TiPt2Ge3 in Pm, no. 6, constrained to the HfPt2Ge3 lattice
functional: HSE03
electronic density of states near the Fermi level (within about 0.2 eV): 0.503 states/eV per atom